Compound  System  Functional  Remark  Result
silicon (100) surface (2×1) whose dimers each carry one hydrogen atom and one NH2 group, with all the groups on the same side of the row  Al atom (bonded to 3 C, and to N of the surface) of intact adsorbed AlEt3, adsorption density 0.85 nm⁻²  HSE06 ΔSCF on r2SCAN+rVV10 geometries  not checked against measurements  ΔBE(Al 2p3/2) relative to Al bound to 3 C in TEAl vapor -2.90 eV
bare (001) surface of monoclinic HfO2  surface Hf atom (bonded to 4 O, and to 2 Cl of the adsorbate; 0.8 Å below the adsorbate-free surface's top heavy atom) beside intact adsorbed BCl3, adsorption density 0.95 nm⁻²  r2SCAN+rVV10  the surface is metastable, as it has a lower form; at best metastable, as a reacted form is lower; a bond of the surface opens  shortest Hf–O bond length 1.90 Å; d_max(Hf–O) 2.18 Å; d_min(Hf_surf–Cl_ads) 2.72 Å; longest Hf–Cl(ads) bond length 2.79 Å
elementary step cyclo[C(CH3)(NCH3)N(CH3)SiH]* → cyclo[C(CH3)(NCH3)N(CH3)Si]* + H* on the Co(0001) surface  -  harmonic transition-state theory on rev-vdW-DF2  this method missed its lab check on barriers; no saddle was found on the path  log10(k1/s⁻¹), forward step, T = 200 °C 13.0; log10(k1/s⁻¹), forward step, T = 300 °C 13.0; log10(k1/s⁻¹), forward step, T = 400 °C 13.1; 300 °C reverse rate constant per site at unit coverages, log10(k/s⁻¹) 9.9
Pt(111) surface reaction AlH2(N(CH3)3) → AlH2 + N(CH3)3 (all species adsorbed)  -  harmonic transition-state theory on optB88-vdW//rev-vdW-DF2  the same calculation in rev-vdW-DF2 missed its lab check on barriers; a bond is so stretched that an adsorbate may be little more than its pieces; the path may rise further; only an estimate, as no saddle converged; further bonds break past the saddle  300 °C reverse rate constant per site at unit coverages, log10(k/s⁻¹) -13.4
adsorbate-free Ru(0001) surface  ordered monolayer of the phosphonic acid C6H2F5O3P (R-PO(OH)2 → RPO3H* + ½ H2, R = pentafluorophenyl), packing density 3.97 molecules/nm², 2 per supercell  rev-vdW-DF2  this kind of calculation missed its lab check; such tilts were far too large  tail tilt ⟨θ⟩ from the surface normal 8.5 °
shorted capacitor of wurtzite Al0.67Sc0.33N (0001) on Ti-ended TiN(111) and under W(110)  8 cation planes thick, ordered alloy with zigzag chains of the rarer cation, rock-salt TiN and bcc W strained to fit the film, abrupt single-domain model, polarized toward the top interface  PBEsol with a finer k-mesh on r2SCAN+rVV10 geometries  the same calculation in HSE06 missed its lab check; the bottom electrode is strained by up to 5.6%  conduction-band offset from the electrode Fermi level (P away from the interface) 0.53 eV; n-type Schottky barrier with polarisation pointing towards the interface 1.22 eV; Φp (P pointing away from the interface) 2.36 eV; hole Schottky barrier height with polarization pointing toward the interface 1.66 eV
amorphous Ga-Zn-O with Ga:Zn = 1:5  Zn atom (bonded to 4 O; to 3 O without the defect; 3.98 Å from the defect) at an O vacancy (charge 0; the missing O was bonded to 1 Ga and 3 Zn; nearest metals Zn at 1.6 Å, Ga at 1.6 Å, Zn at 2.4 Å, Zn at 2.4 Å and Ga at 3.2 Å)  HSE06 on r2SCAN geometries  such values missed their lab check; a learned potential made the glass  ⁶⁷Zn NMR quadrupolar coupling parameter C_Q -41.9 MHz
hydroxylated wurtzite ZnO(0001), with 5.6 bridging OH per nm²  reaction O-H* + BCl3 → O-BCl2* + HCl (first ligand exchange), 1.08 nm² cell  r2SCAN+rVV10  not checked against measurements; includes a rearrangement of the surface; other bonds change too; the polar slab has an unscreened field  E(pre-reaction complex) − E(surface) − E(gas-phase reactant) -2.82 eV